First-principles data

rigid-ion Morse (force field) predicts that rutile titanium(IV) oxide (+2.4% biaxial strain in the (110) plane, other dimensions held) has an energy relative to the unstrained cell of 20.37 meV/atom and a mean in-plane stress, positive in tension of 12.23 GPa.
PBEsol gives monoclinic BaSnN2C2S2Cl2 (Pm) (+0.8% biaxial strain in the (001) plane) an energy relative to the unstrained cell of 0.285 meV/atom and a mean in-plane stress, positive in tension of 0.315 GPa.
PBEsol gives a freestanding sheet of CuSnO2 (+0.75% biaxial strain in its plane) an energy relative to the unstrained cell of 1.204 meV/atom and a mean in-plane stress, positive in tension of 0.825 N/m.
optB88-vdW gives double perovskite cesium sodium indium chloride (-1.6% biaxial strain in the (001) plane) an energy relative to the unstrained cell of 2.662 meV/atom and a mean in-plane stress, positive in tension of -0.950 GPa.
SevenNet-l3i5 (machine-learned potential) gives monoclinic SnSi2O6 (C2) (+2.4% biaxial strain in the (100) plane) an energy relative to the unstrained cell of 3.098 meV/atom and a mean in-plane stress, positive in tension of 1.389 GPa.
PBEsol predicts that orthorhombic BaPbZr2O6 (Amm2) (+3% biaxial strain in the (001) plane) has an energy relative to the unstrained cell of 21.83 meV/atom and a mean in-plane stress, positive in tension of 7.907 GPa.
PBEsol predicts that rock-salt lanthanum mononitride (Fm-3m) (+3% biaxial strain in the (001) plane, other dimensions held) has an energy relative to the unstrained cell of 26.37 meV/atom and a mean in-plane stress, positive in tension of 7.683 GPa.
r²SCAN gives orthorhombic ordered Zr0.25Ti0.75Si2 (Amm2) (+0.75% uniaxial strain along [100]) an energy relative to the unstrained cell of 0.722 meV/atom and a uniaxial stress, positive in tension of 2.018 GPa.
PET-OMat-S (machine-learned potential) predicts that tetragonal HfZrCu2Si4 (P4mm) (-1% biaxial strain in the (001) plane) has an energy relative to the unstrained cell of 2.634 meV/atom and a mean in-plane stress, positive in tension of -2.618 GPa.
r²SCAN gives cubic perovskite SrNbO3 (Pm-3m) (-0.5% uniaxial strain along [110]) an energy relative to the unstrained cell of 0.194 meV/atom and a uniaxial stress, positive in tension of -0.968 GPa.
PBE gives CuPt-ordered Ga2PAs (R3m) (-1% uniaxial strain along [11-20]) an energy relative to the unstrained cell of 0.887 meV/atom and a uniaxial stress, positive in tension of -1.200 GPa.
PET-OMat-S (machine-learned potential) gives orthorhombic ordered PbS0.75Se0.25 (Pmmm) (-3.6% biaxial strain in the (001) plane) an energy relative to the unstrained cell of 21.42 meV/atom and a mean in-plane stress, positive in tension of -3.617 GPa.
Stillinger-Weber (force field) predicts that rhombohedral ordered Cd0.5Zn0.5Se (R3m) (+2% biaxial strain in the (0001) plane) has an energy relative to the unstrained cell of 7.953 meV/atom and a mean in-plane stress, positive in tension of 2.489 GPa.
PBEsol gives Ca3CTe (Pm-3m) (-0.75% uniaxial strain along [001]) an energy relative to the unstrained cell of 0.346 meV/atom and a uniaxial stress, positive in tension of -0.658 GPa.
PET-OMAD-S (machine-learned potential) predicts that Na2CdSnSe4 (C2/m) (-2.25% biaxial strain in the (010) plane) has an energy relative to the unstrained cell of 5.731 meV/atom and a mean in-plane stress, positive in tension of -1.756 GPa.
CHGNet 0.3.0 (machine-learned potential) gives C15 TaCo2 (Fd-3m) (+1.2% uniaxial strain along [001]) an energy relative to the unstrained cell of 0.580 meV/atom and a uniaxial stress, positive in tension of 1.226 GPa.
PBEsol gives TiTa6 (R-3) (+1.5% biaxial strain in the (0001) plane) (remark: doubtful) an energy relative to the unstrained cell of 5.347 meV/atom.
PBEsol predicts that a freestanding sheet of Sb4S3SeTe2 (+2.4% uniaxial strain in its plane, at right angles to a shortest lattice vector) has an energy relative to the unstrained cell of 2.909 meV/atom and a uniaxial stress, positive in tension of 1.359 N/m.
LDA gives vacancy-ordered double perovskite dicesium tin hexaiodide (-1% uniaxial strain along [001]) an energy relative to the unstrained cell of 0.106 meV/atom and a uniaxial stress, positive in tension of -0.101 GPa.
MACE-MPA-0 (machine-learned potential) predicts that monoclinic Y2TaNbO8 (C2) (-1.5% uniaxial strain along [010]) has an energy relative to the unstrained cell of 1.561 meV/atom and a uniaxial stress, positive in tension of -2.652 GPa.
r²SCAN gives cubic perovskite CsCdF3 (Pm-3m) (+1% biaxial strain in the (001) plane) an energy relative to the unstrained cell of 1.087 meV/atom and a mean in-plane stress, positive in tension of 1.276 GPa.
MACE-MPA-0 (machine-learned potential) predicts that monoclinic Li4TiCO6 (C2) (-3% biaxial strain in the (001) plane, other dimensions held) has an energy relative to the unstrained cell of 11.07 meV/atom and a mean in-plane stress, positive in tension of -6.099 GPa.
SevenNet-0 (machine-learned potential) predicts that trigonal CaAgGaSb2 (P3m1) (-1% biaxial strain in the (10-10) plane) has an energy relative to the unstrained cell of 0.636 meV/atom and a mean in-plane stress, positive in tension of -0.376 GPa.
PBE gives Sn2Ge5Si (Pm) (+1.5% uniaxial strain along [100]) an energy relative to the unstrained cell of 1.679 meV/atom and a uniaxial stress, positive in tension of 1.297 GPa.
MACE-MPA-0 (machine-learned potential) predicts that α-manganous sulfide (-2.4% biaxial strain in the (001) plane) (remark: not the ground state) has an energy relative to the unstrained cell of 8.417 meV/atom and a mean in-plane stress, positive in tension of -3.584 GPa.
MACE-MPA-0 (machine-learned potential) gives tetragonal LaCo2GeSi (I4mm) (-2.25% biaxial strain in the (110) plane) an energy relative to the unstrained cell of 12.30 meV/atom and a mean in-plane stress, positive in tension of -5.351 GPa.
MEAM (force field) gives face-centered cubic cobalt metal (+1.5% uniaxial strain along [111], other dimensions held) an energy relative to the unstrained cell of 2.564 meV/atom and a uniaxial stress, positive in tension of 4.871 GPa.
MACE-MPA-0 (machine-learned potential) predicts that rhombohedral NdLa (R-3m) (+1.5% biaxial strain in the (0001) plane, other dimensions held) has an energy relative to the unstrained cell of 3.537 meV/atom and a mean in-plane stress, positive in tension of 1.014 GPa.
PBE predicts that monoclinic Li4AgF5 (C2/m) (-1.5% biaxial strain in the (001) plane) has an energy relative to the unstrained cell of 1.627 meV/atom and a mean in-plane stress, positive in tension of -1.641 GPa.
MACE-MPA-0+D3(BJ) (machine-learned potential) predicts that cubic anhydrous calcium sulfate (F-43m) (+0.5% uniaxial strain along [001]) has an energy relative to the unstrained cell of 0.014 meV/atom and a uniaxial stress, positive in tension of 0.035 GPa.
PBE predicts that beta-Ga2Se3 (Cc) (-1.5% biaxial strain in the (100) plane, other dimensions held) has an energy relative to the unstrained cell of 3.500 meV/atom and a mean in-plane stress, positive in tension of -1.247 GPa.
PBE+D3(BJ) gives As2Sb2SeTe5 (Pm) (-1% biaxial strain in the (001) plane) an energy relative to the unstrained cell of 1.419 meV/atom and a mean in-plane stress, positive in tension of -0.798 GPa.